Computed values

compound & space group & system & theory & remark & result \\
\hline
Mg2Pt & Fm-3m, No. 225 & - & r²SCAN & - & V/N 20.1 Å³/atom \\
AlAsCl6 & P-3, No. 147 & - & r²SCAN+rVV10 & - & crystal density 2.61 g/cm^3; energy relative to competing phases 23 meV/atom; cohesion energy 3.19 eV atom⁻¹ \\
VFeP & F-43m & - & PBE, averaged at 300 K & - & average effective mass of holes 1.09 m₀ \\
Pr2Pt8B & P-6m2, No. 187 & - & r²SCAN+rVV10 & 4f moments left out & magnetization M 0.00 μB/atom \\
YbAg4 & I4/m & - & PBEsol, at 300 K with vibrations & - & PBEsol volume at 300 K including vibrational effects 18.99 Å³/atom \\
CuAlSi2As4 & I-42m & - & r²SCAN & - & enthalpy of formation -0.21 eV atom⁻¹ \\
YNi2Zn3 & P6/mmm & - & phonons alone in r²SCAN, at 300 K & - & r2SCAN electron mean free path at 300 K 7.8 nm \\
LiH & P4_2/mnm, No. 136 & temperature: 600, bands: hse06, doping: 20 & Boltzmann transport with scattering in proportion to the density of states (r²SCAN's bands fitted to HSE06's, with spin-orbit coupling) & - & S (n-type, 10²⁰ cm⁻³, 600 K, τ ∝ 1/DOS) -87 μV K⁻¹; thermoelectric power for 10²⁰ holes/cm³ at 600 K in the DOS scattering model 236 μV K⁻¹ \\
Cu8P & I4/mmm, No. 139 & - & a learned potential, at 300 K with vibrations, on a structure that the potential relaxed and DFT didn't & - & MLIP atomic volume at 300 K with phonon contributions 11.91 Å³/atom \\
SrSnSe2 & P2_1/m, No. 11 & - & DD-r²SCANH with spin-orbit coupling & - & calculated electronic band gap 0.96 eV \\
Ba3In2N4 & C2/c, No. 15 & - & r²SCAN & without LO-TO splitting & highest-frequency Γ mode without LO–TO splitting 542 1/cm \\
Na3CaHg2 & P6/mmm, No. 191 & - & GGA-PBEsol & - & crystal density 5.25 g/cm^3; electronic DOS g(E_F) 0.44 per eV per atom \\